Computed values

- LuSi (space group Cmcm), interstitial Lu: r2SCAN (remark: not checked against measurements; its lowest form is Lu on Si's site plus Si interstitial) pressure derivative of the migration enthalpy, ∂Hm/∂p, for hops along c -6.5 Å³, effective attempt frequency from the Vineyard formula, c direction 1.8 THz